Calculated properties

With PET-MAD-S 1.6 (machine-learned potential), we obtain for HgBeZn2S2Se2 (P2) (+1.5% shear strain between [001] and [010]) a lowest zone-centre optic mode frequency (negative when imaginary) of 44.15 cm^-1.